compound & system & method & remark & result \\
\hline
monoclinic β-Ga$_{2}$O$_{3}$ (C2/m) with 1.67% of the Ga atoms replaced by V (6.3×10²⁰ cm⁻³) & ordered array of neutral impurities, 6 nearest-neighbor O, pure host's r2SCAN lattice, spin-orbit coupling neglected & r²SCAN & not checked against measurements; other states lie between the host-like edges & theoretical change in the band gap on doping (between the host-like band edges) 0.052 eV \\
MoTe$_{2}$ (2H polytype, P63/mmc) containing 2.6×10²⁰ I atoms per cm³ on 1% of its Te lattice sites & neutral dopants periodically arranged in the layered bulk, cell fixed to the undoped r2SCAN+rVV10 one, spin-orbit interaction omitted & LAK on r2SCAN+rVV10 geometries & the same calculation in HSE06 missed its lab check & theoretical change in the band gap on doping (between the host-like band edges) -0.014 eV \\
bulk ZnSe (F-43m) in which 1.56% of the zinc sites are occupied by sodium (impurity density 3.4×10²⁰ cm⁻³) & without spin-orbit coupling, periodic arrangement of neutral dopant atoms, undoped bulk r2SCAN cell dimensions & r²SCAN & the same calculation in HSE06 missed its lab check & theoretical change in the band gap on doping (between the host-like band edges) -0.001 eV \\
MoSe$_{2}$ (2H polytype, P63/mmc) containing 6.7×10²⁰ W atoms per cm³ on 4.17% of its Mo lattice sites & neutral dopants periodically arranged in the layered bulk, cell fixed to the undoped r2SCAN+rVV10 one, spin-orbit interaction omitted & TASK on r2SCAN+rVV10 geometries & the same calculation in HSE06 missed its lab check & theoretical change in the band gap on doping (between the host-like band edges) 0.003 eV \\
bulk AlAs (F-43m) in which 3.12% of the arsenic sites are occupied by oxygen (impurity density 6.8×10²⁰ cm⁻³) & neutral dopant in a 3m configuration, repeated periodically, cell clamped at the dopant-free r2SCAN lattice, SO coupling ignored & HSE06 on r2SCAN geometries & not checked against measurements; other states lie between the host-like edges & theoretical change in the band gap on doping (between the host-like band edges) 0.089 eV; theoretical gap between the doped cell's filled and empty bands (at the sampled k-points) 0.527 eV \\
AlSb (F-43m) with Te on 6.25% of the Sb sites (1.1×10²¹ cm⁻³) & periodic array of neutral dopants, at the undoped r2SCAN+rVV10 lattice, no spin-orbit coupling & TASK on r2SCAN geometries & the same calculation in HSE06 missed its lab check & theoretical change in the band gap on doping (between the host-like band edges) -0.035 eV \\
cubic BN (F-43m) with Se on 6.25% of the N sites (5.3×10²¹ cm⁻³) & periodic array of neutral dopants, at the undoped r2SCAN lattice, no spin-orbit coupling & TASK on r2SCAN geometries & the same calculation in HSE06 missed its lab check & theoretical change in the band gap on doping (between the host-like band edges) -0.829 eV \\
Zn$_{2}$SnO$_{4}$ (P$_{4122}$) with F replacing 3.12% of the O atoms, i.e. 1.5×10²¹ F atoms per cm³ & neutral charge state, periodic dopant images, 3 Zn and 1 Sn nearest neighbours, cell held at the pristine r2SCAN lattice, site symmetry 1, SOC neglected & TASK on r2SCAN geometries & the same calculation in HSE06 missed its lab check; another form is close in energy, and other methods may prefer it & theoretical change in the band gap on doping (between the host-like band edges) -0.105 eV \\
rhombohedral InGaZnO$_{4}$ (R3m) with Re substituting for 11.1% of the Ga (1.4×10²¹ dopants per cm³) & Ga and Zn on separate crystal planes, periodically arranged neutral dopants, cell fixed to the undoped r2SCAN one, site point group m, spin-orbit interaction omitted & HSE06 on r2SCAN geometries & not checked against measurements; another form is close in energy, and other methods may prefer it; other states lie between the host-like edges & theoretical change in the band gap on doping (between the host-like band edges) 0.183 eV; theoretical gap between the doped cell's filled and empty bands (at the sampled k-points) 1.227 eV \\
bulk InSb (F-43m) in which 1.56% of the indium sites are occupied by silicon (impurity density 2.3×10²⁰ cm⁻³) & without spin-orbit coupling, r2SCAN+rVV10 cell size and shape kept as before doping, periodically spaced neutral dopants & LAK on r2SCAN geometries & the same calculation in HSE06 missed its lab check & theoretical change in the band gap on doping (between the host-like band edges) -0.081 eV \\
Cl-substituted 2H-WS$_{2}$ (P63/mmc, 6.25% of the S sublattice, 2.3×10²¹ dopants/cm³) & bulk, supercell with neutral dopants, fixed undoped r2SCAN+rVV10 lattice, Wyckoff site symmetry 3m, spin-orbit coupling omitted & HSE06 on r2SCAN+rVV10 geometries & this method missed its lab check; another form is close in energy, and other methods may prefer it & theoretical change in the band gap on doping (between the host-like band edges) -0.238 eV \\
cubic BN (F-43m) doped with Si on 6.25% of the B sites (5.3×10²¹ cm⁻³) & without spin-orbit coupling, periodic arrangement of neutral dopant atoms, undoped bulk r2SCAN cell dimensions & LAK on r2SCAN geometries & the same calculation in HSE06 missed its lab check & theoretical change in the band gap on doping (between the host-like band edges) -0.387 eV \\
bulk InP (F-43m) in which 3.12% of the phosphorus sites are occupied by chlorine (impurity density 6.1×10²⁰ cm⁻³) & periodic array of neutral dopants, at the undoped r2SCAN+rVV10 lattice, site symmetry m, no spin-orbit coupling & HSE06 on r2SCAN geometries & not checked against measurements; the host is distorted throughout the cell; other states lie between the host-like edges & theoretical change in the band gap on doping (between the host-like band edges) 0.134 eV; theoretical gap between the doped cell's filled and empty bands (at the sampled k-points) 1.268 eV \\
MoSe$_{2}$ (2H polytype, P63/mmc) containing 6.7×10²⁰ Si atoms per cm³ on 2.08% of its Se lattice sites & neutral dopants periodically arranged in the layered bulk, cell fixed to the undoped r2SCAN+rVV10 one, spin-orbit interaction omitted & r2SCAN on r2SCAN+rVV10 geometries & not checked against measurements; other states lie between the host-like edges & theoretical change in the band gap on doping (between the host-like band edges) 0.069 eV \\
MoTe$_{2}$ (2H polytype, P63/mmc) containing 4.1×10²⁰ Br atoms per cm³ on 1.56% of its Te lattice sites & bulk, supercell with neutral dopants, fixed undoped r2SCAN+rVV10 lattice, Wyckoff site symmetry 3m, spin-orbit coupling omitted & LAK on r2SCAN+rVV10 geometries & the same calculation in HSE06 missed its lab check; another form is close in energy, and other methods may prefer it & theoretical change in the band gap on doping (between the host-like band edges) -0.019 eV \\
wurtzite CdSe (P63mc) with Br on 2.78% of the Se sites (4.9×10²⁰ cm⁻³) & periodic array of neutral dopants, at the undoped r2SCAN+rVV10 lattice, no spin-orbit coupling & LAK on r2SCAN geometries & the same calculation in HSE06 missed its lab check & theoretical change in the band gap on doping (between the host-like band edges) -0.018 eV \\